Calculated properties

At the r2SCAN level, Sc3SeS2 in #71 shows a contrast of the reflectance between polarisations at 633 nm of 3 points, a mean ε2 of the transitions between bands from 800 to 2500 nm of 19.9, a mean absorption of a small sphere in water from 700 to 1350 nm of 5.6 μm² per μm³ and a mean absorption of a small sphere in water from 400 to 700 nm of 48.8 μm² per μm³.
According to r2SCAN, Ga5MgO8 in #216 has a contrast of the reflectance between polarisations at 633 nm of 0 points and a redness a* less yellowness b* of 20.9.
According to r2SCAN, NbCaO3 in #62 has a contrast of the reflectance between polarisations at 633 nm of 35 points and a redness a* less yellowness b* of 31.6.
At the r2SCAN+rVV10 level, Sr7Au5 in C2/m shows a contrast of the reflectance between polarisations at 633 nm of 8 points, a mean ε2 of the transitions between bands from 800 to 2500 nm of 29.6, a mean absorption of a small sphere in water from 700 to 1350 nm of 6.1 μm² per μm³ and a mean absorption of a small sphere in water from 400 to 700 nm of 59.5 μm² per μm³.
At the r2SCAN level, Bi2La2O7 in #227 shows a contrast of the reflectance between polarisations at 633 nm of 0 points.
At the r2SCAN+rVV10 level, La3LiSe4 in #65 shows a contrast of the reflectance between polarisations at 633 nm of 4 points and a redness a* less yellowness b* of -4.8.
At the r2SCAN level, MoNbS4 in #160 shows a contrast of the reflectance between polarisations at 633 nm of 11 points.
According to r2SCAN, CaNdB12 in Fm-3m has a contrast of the reflectance between polarisations at 633 nm of 0 points, a mean ε2 of the transitions between bands from 800 to 2500 nm of 9.0, a mean absorption of a small sphere in water from 700 to 1350 nm of 22.3 μm² per μm³ and a mean absorption of a small sphere in water from 400 to 700 nm of 4.7 μm² per μm³.
According to r2SCAN, Sc5GeSe5 in #12 has a contrast of the reflectance between polarisations at 633 nm of 4 points, a mean ε2 of the transitions between bands from 800 to 2500 nm of 3.6, a mean absorption of a small sphere in water from 700 to 1350 nm of 4.8 μm² per μm³ and a mean absorption of a small sphere in water from 400 to 700 nm of 11.2 μm² per μm³.
According to r2SCAN+rVV10, La2PbO2 in #139 has a contrast of the reflectance between polarisations at 633 nm of 12 points.
According to r2SCAN, WIrO6 in #14 has a contrast of the reflectance between polarisations at 633 nm of 13 points, a mean ε2 of the transitions between bands from 800 to 2500 nm of 23.8, a mean absorption of a small sphere in water from 700 to 1350 nm of 18.7 μm² per μm³ and a mean absorption of a small sphere in water from 400 to 700 nm of 19.0 μm² per μm³.
According to PBEsol, Ca4InO5 in I4/m (wavelength: 633, thickness: 10) has a contrast of the reflectance between polarisations at 633 nm of 15 points.
At the r2SCAN level, Ho5S7 in #12 shows a contrast of the reflectance between polarisations at 633 nm of 7 points, a mean ε2 of the transitions between bands from 800 to 2500 nm of 3.3, a mean absorption of a small sphere in water from 700 to 1350 nm of 10.9 μm² per μm³ and a mean absorption of a small sphere in water from 400 to 700 nm of 2.7 μm² per μm³.
According to r2SCAN, La4GeSbTe2 in #10 has a contrast of the reflectance between polarisations at 633 nm of 4 points and a redness a* less yellowness b* of -1.9.
At the r2SCAN level, Pd6ThPr in #123 shows a contrast of the reflectance between polarisations at 633 nm of 0 points, a mean ε2 of the transitions between bands from 800 to 2500 nm of 3.48, a mean absorption of a small sphere in water from 700 to 1350 nm of 2.7 μm² per μm³ and a mean absorption of a small sphere in water from 400 to 700 nm of 7.6 μm² per μm³.
According to r2SCAN, ZrS in #129 has a contrast of the reflectance between polarisations at 633 nm of 32 points, a mean ε2 of the transitions between bands from 800 to 2500 nm of 16.7, a mean absorption of a small sphere in water from 700 to 1350 nm of 4.5 μm² per μm³ and a mean absorption of a small sphere in water from 400 to 700 nm of 26.0 μm² per μm³.